θ-Al2O3 (No. 12), vacant O site next to a vacant Al site (Va_O–Va_Al), charge -2, spin 1/2, on the Al site with 4 O at a mean 1.77 Å and the O site with 3 Al at a mean 1.83 Å, about Cs symmetry, nucleus: Al with 6 O at 1.81 to 2.08 Å, part of the defect, 7.56 Å from the atom with the most spin / r2SCAN on HSE06 geometries / e²qQ/h of ²⁷Al: -11.6 MHz / N↑ − N↓ in the atom's Voronoi cell: 0.000 electrons
wurtzite AlN, Ta substituting for Al (Ta_Al), charge +1, spin 1/2, about Cs symmetry, nucleus: Al with 4 N at 1.88 to 1.91 Å, 3.26 Å from the atom with the most spin / r2SCAN on HSE06 geometries / e²qQ/h of ²⁷Al: 2.06 MHz / N↑ − N↓ in the atom's Voronoi cell: 0.013 electrons